Formula  Symmetry  Functional  Bulk modulus B$_{0}$ [GPa]
L12 Pd$_{3}$Pt  Pm-3m, No. 221  MACE-MPA-0 (machine-learned potential)  175
Mg$_{2}$Zn$_{2}$SnGe$_{3}$O$_{12}$  R3, No. 146  rigid-ion Morse (force field)  177
Li$_{6}$CuAl  P-6m2, No. 187  DFT-PBEsol  27
CuAu-ordered AlInAs2  P-4m2  DFT-PBEsol  63
NiCuSe$_{2}$S$_{2}$  P2/m, No. 10  MACE-MPA-0 (machine-learned potential)  74
GaBAl$_{6}$N$_{8}$  F-43m, No. 216  PET-OMat-S (machine-learned potential)  198
IrNi$_{3}$Ge$_{2}$Si$_{2}$  Pm, No. 6  PET-OMat-S (machine-learned potential)  158
Ba$_{4}$HfZrSn$_{2}$O$_{12}$  I4/mmm, No. 139  SevenNet-0 (machine-learned potential)  147
WAlBi  I4mm, No. 107  PET-MAD-S 1.6 (machine-learned potential)  120
SrZrIn$_{6}$  P4/mmm, No. 123  DFT-PBE  47
Si$_{3}$Ge  P-4m2, No. 115  DFT-PBE  82
rock-salt tin monophosphide  -  DFT-PBE  75